{"compound": "InSbPAs", "space_group": "No. 25", "method": "GGA-PBE", "remark": "doubtful: it relaxed to a cell whose proportions differ from the given one's by over 8%", "mean atomic volume [Å3/atom]": 25.3}